Zn2Ni2SrBaGe4 (space group C222) by PBEsol+DMFT → calculated band gap 0.00 eV
CdHg3S2Se2 (space group Cmm2) by r2SCAN meta-GGA → ΔHf -0.35 eV/atom